r²SCAN + spin-orbit coupling gives holes in Cu3AsSe2S2 (space group Fmm2) (remark: The undoped crystal's own electrons and holes change the coefficient by 10 μV/K or more up to 10²¹ per cm³ at 300 K, up to 10²¹ at 600 K and up to 10²¹ at 900 K, and the second set's often at heavier doping and lower temperature too. Those values hang on the overlap, and on giving electrons and holes the same relaxation time. r2SCAN can close a real gap) a Seebeck coefficient at 300 K and a carrier concentration of 1e+18 cm⁻³ of 29 uV/K, a Seebeck coefficient at 300 K and a carrier concentration of 1e+19 cm⁻³ of 30 uV/K, a Seebeck coefficient at 300 K and a carrier concentration of 1e+20 cm⁻³ of 32 uV/K and a Seebeck coefficient at 300 K and a carrier concentration of 1e+21 cm⁻³ of 36 uV/K.
r²SCAN + spin-orbit coupling gives n-type conduction in LaInTeO6 (space group P312) a Seebeck coefficient at 300 K and a carrier concentration of 1e+18 cm⁻³ of -408 uV/K, a Seebeck coefficient at 300 K and a carrier concentration of 1e+19 cm⁻³ of -218 uV/K and a Seebeck coefficient at 300 K and a carrier concentration of 1e+20 cm⁻³ of -72 uV/K.